Calculated properties

Formula, System, Functional, Remark, Result
otherwise hydrogen-covered germanium (110) face, "band of the scissor of BH2 bonded to two Ge (one mode per cell) at the reacting site after the step B2H6(g) → BH3* + BH3(g) (at two bonded surface atoms (bare Ge and bare Ge)), 1.4 nm² cell", rev-vdW-DF2, not checked against measurements; the product may have lower forms, surface-normal component of the infrared intensity per cell 32 km/mol
clean Si₀.₅Ge₀.₅(001) with the 2×1 reconstruction, "band of the bend of SiH bonded to two Ge and Si (2 modes per cell) at the reacting site after the step Si2H6(g) → Si2H5* + H* (at the two atoms of one dimer (bare Si and bare Si)), 2.5 nm² cell", r2SCAN+rVV10, not checked against measurements; the product may have lower forms, surface-normal component of the infrared intensity per cell 0.2 km/mol
Mo(110) (clean), "band of the bend of CH bonded to two C and two Mo (mixed with the bend of CH bonded to two C and Mo; the 4th highest in wavenumber of 5 such; 2 modes per cell) at the reacting site after the step C5H5* → C5H4* + H* (earlier: Cp is adsorbed alone), 1.1 nm² cell", r2SCAN+rVV10, not checked against measurements; the product may have lower forms, surface-normal component of the infrared intensity per cell 0.6 km/mol
amorphous InGaZnO₄ surface carrying 6.9 × 10¹⁴ OH/cm², "band of the rock of SiH2 bonded to two O (mixed with the skeletal bend at SiH2 bonded to two O; one mode per cell) at the reacting site after the step O-SiH2(NEt2)* + H2O → O-SiH2(OH)* + HNEt2 (earlier: SiH2(NEt2)2 binds at O-H and loses NEt2 as HNEt2), 1.2 nm² cell", PBEsol, "not checked against measurements; one small patch, and a learned potential made the glass; the product may have lower forms; rough, from few k-points", in-plane infrared intensity Ix + Iy per cell 13 km/mol
2×1-reconstructed (100) face of silicon with one hydrogen atom chemisorbed on every dimer atom, "band of the symmetric C-H stretch of CH3 bonded to C (6 modes per cell) at the reacting site after the step Si-H* + Hf(NEt2)4 → Si-Hf(NEt2)3* + HNEt2, 1.2 nm² cell", r2SCAN+rVV10, not checked against measurements; the product may have lower forms, surface-normal component of the infrared intensity per cell 24 km/mol
hydroxylated α-Al₂O₃(0001) surface with 15.3 bridging OH groups per nm², "band of the Al-O stretch of OH bonded to two Al (one mode per cell) at the reacting site after the step O-H* + O-SiMe2(NMe2)* → (O)2SiMe2* + HNMe2 (earlier: SiMe2(NMe2)2 binds at O-H and loses NMe2 as HNMe2), 1.4 nm² cell", r2SCAN+rVV10, "not checked against measurements; the product may have lower forms; less sure, as it couples to atoms that were held", surface-normal component of the infrared intensity per cell 19 km/mol
GaN(101̄0) fully covered with Ga–NH₂ and N–H groups (one adsorbate per top-layer Ga or N), "band of the bend of NH bonded to Ga and Si (the lower in wavenumber of 2 such; one mode per cell) at the reacting site after the step N-H* + SiMe3(NMe2) → N-SiMe3* + HNMe2, 1.0 nm² cell", PBEsol, "not checked against measurements; another conformer than in r2SCAN+rVV10; the product may have lower forms; rough, from few k-points", in-plane infrared intensity Ix + Iy per cell 46 km/mol
bare Ir(111), "band of the symmetric W-Cl stretch of Cl bonded to Ir and W (one mode per cell) at the reacting site after the step WCl5 → WCl4* + Cl*, 1.0 nm² cell", PBEsol, not checked against measurements; the product may have lower forms, surface-normal component of the infrared intensity per cell 0.5 km/mol
β-Si₃N₄(101̄0) with NH₂ and NH coverages of 4.5 and 4.5 nm⁻², "band of the symmetric C-H stretch of CH3 bonded to Si (3 modes per cell) at the reacting site after the step N-H* + SiMe3(NMe2) → N-SiMe3* + HNMe2, 1.3 nm² cell", rev-vdW-DF2, not checked against measurements; the product may have lower forms, surface-normal component of the infrared intensity per cell 5.6 km/mol
low-cristobalite SiO₂(101) (single-silanol coverage: 4.9 nm⁻²), "band of the O-H stretch of weakly hydrogen-bonded OH bonded to Si (the lower in wavenumber of 2 such; 2 modes per cell) at the reacting site before the step O-H* + HfCp2Me2 → O-Hf(C5H5)2Me* + CH4, 1.6 nm² cell", rev-vdW-DF2, not checked against measurements, surface-normal component of the infrared intensity per cell 33 km/mol
Ru(0001) (clean), "band of the twist of CH2 bonded to O and Ru (mixed with the rock of CH2 bonded to O and Ru; one mode per cell) at the reacting site after the step OMe* → H2C=O* + H* (earlier: OMe is adsorbed alone), 1.0 nm² cell", r2SCAN+rVV10, not checked against measurements; the product may have lower forms, surface-normal component of the infrared intensity per cell 0.0 km/mol
Pt(111) (clean), "band of the antisymmetric Pt-O stretch of O bonded to three Pt (2 modes per cell) at the reacting site after the step MoO2Cl2 → MoOCl2* + O*, 1.1 nm² cell", PBEsol, not checked against measurements; the product may have lower forms, surface-normal component of the infrared intensity per cell 0.0 km/mol
"(110) face of zinc-blende ZnS covered with one H₂S per outermost zinc atom, with one in three molecules dissociated into SH and H", "band of the rock of SH2 bonded to Zn (mixed with the wag of SH2 bonded to Zn; the lower in wavenumber of 2 such; one mode per cell) at the reacting site after the step S-H* + HfCl4 → S-HfCl3* + HCl, 1.2 nm² cell", PBEsol, not checked against measurements; the product may have lower forms, surface-normal component of the infrared intensity per cell 0.2 km/mol
hydroxylated (001)-oriented monoclinic ZrO₂ surface with 7.5 × 10¹⁴ bridging OH/cm², "band of the bend of OH bonded to two Zr (the higher in wavenumber of 2 such; 3 modes per cell) at the reacting site after the step O-H* + SiMe3(NMe2) → O-SiMe3* + HNMe2, 1.1 nm² cell", r2SCAN+rVV10, not checked against measurements; the product may have lower forms, surface-normal component of the infrared intensity per cell 4.0 km/mol
bare Cu(111), "band of the rock of CH3 bonded to N (the highest in wavenumber of 3 such; one mode per cell) at the reacting site after the step SiMe3(NMe2) → SiMe3* + NMe2*, 0.9 nm² cell", PBEsol, not checked against measurements; the product may have lower forms, surface-normal component of the infrared intensity per cell 1.4 km/mol
AlN(101̄0) fully covered with Al–NH₂ and N–H groups (one adsorbate per top-layer Al or N), "band of the N-C stretch of CH3 bonded to N (mixed with the N-C stretch of CH2 bonded to C and N; C-C stretch of CH3 bonded to C; the highest in wavenumber of 3 such; one mode per cell) at the reacting site after the step N-H* + Hf(NEtMe)4 → N-Hf(NEtMe)3* + HNEtMe, 0.9 nm² cell", rev-vdW-DF2, not checked against measurements; the product may have lower forms, surface-normal component of the infrared intensity per cell 1.8 km/mol
"hydroxylated monoclinic HfO2(001), with 7.6 bridging OH per nm²", "band of the bend of OH bonded to two Hf and Mo (the higher in wavenumber of 2 such; one mode per cell) at the reacting site before the step O-H* + O-MoO2Cl* → (O)2MoO2* + HCl (earlier: MoO2Cl2 binds at O-H and loses Cl as HCl), 1.1 nm² cell", PBEsol, not checked against measurements, surface-normal component of the infrared intensity per cell 31 km/mol
clean (0001) facet of hexagonal La₂O₃, "band of the antisymmetric La-O stretch of O bonded to three La and Mo (mixed with the La-O stretch of O bonded to La and Mo; 2 modes per cell) at the reacting site after the step MoO2Cl2 → MoO2Cl* + Cl*, 1.2 nm² cell", PBEsol, "not checked against measurements; the product may have lower forms; less sure, as it couples to atoms that were held; rough, from few k-points", in-plane infrared intensity Ix + Iy per cell 660 km/mol